DFT results

## SrPbZrTiO6 in I-4
PBE results
remark: doubtful: the cell and its end members may not have kept one structure
ΔE_mix vs. I4/m Sr2ZrTiO6 and I4/m Pb2ZrTiO6: -0.873 meV/atom